DFT results

substitutional I at a lattice site 2.3 Å below the stepped Ru(10-15) surface by rev-vdW-DF2 (remark: metastable, as a structure with a displaced host atom lies over 1 eV lower) => I height above the topmost atoms of the clean surface -2.21 Å, shift of I from its lattice site 0.08 Å, nearest-neighbor I–Ru distance 2.63 Å, QTAIM charge of I 0.20 e, maximum host-atom displacement Δr_max 0.19 Å
Si-terminated CoSi2(111) slab with I substituted at one Si site 1.5 Å below the surface by rev-vdW-DF2 (remark: metastable, as the impurity lies over 1 eV lower away from the site) => I height above the topmost atoms of the clean surface -1.34 Å, shift of I from its lattice site 0.12 Å, nearest-neighbor I–Co distance 2.39 Å, nearest-neighbor I–Si distance 2.82 Å, QTAIM charge of I -0.02 e, maximum host-atom displacement Δr_max 0.30 Å
I in place of one Si atom 4.4 Å below the Si-terminated tetragonal WSi2(112) surface by rev-vdW-DF2 => I height above the topmost atoms of the clean surface -4.31 Å, shift of I from its lattice site 0.10 Å, nearest-neighbor I–W distance 2.61 Å, nearest-neighbor I–Si distance 2.75 Å, QTAIM charge of I -0.30 e, maximum host-atom displacement Δr_max 0.37 Å
Nb(110) with one top-layer Nb atom replaced by I, off-site relaxation of I by rev-vdW-DF2 => I height above the topmost atoms of the clean surface 1.73 Å, shift of I from its lattice site 1.98 Å, nearest-neighbor I–Nb distance 2.89 Å, QTAIM charge of I -0.58 e, maximum host-atom displacement Δr_max 0.13 Å
I in place of one Ta atom 4.2 Å below the Si-terminated TaSi2(10-12) surface by rev-vdW-DF2 (remark: metastable, as a structure with a displaced host atom lies lower) => I height above the topmost atoms of the clean surface -3.78 Å, shift of I from its lattice site 0.75 Å, nearest-neighbor I–Si distance 2.56 Å, nearest-neighbor I–Ta distance 2.75 Å, QTAIM charge of I -0.38 e, maximum host-atom displacement Δr_max 0.78 Å
I-doped Cu(110) (one substitutional dopant, site 2.5 Å below the surface) by rev-vdW-DF2 (remark: metastable, as a structure with a displaced host atom lies lower) => I height above the topmost atoms of the clean surface -2.41 Å, shift of I from its lattice site 0.06 Å, nearest-neighbor I–Cu distance 2.63 Å, QTAIM charge of I -0.10 e, maximum host-atom displacement Δr_max 0.40 Å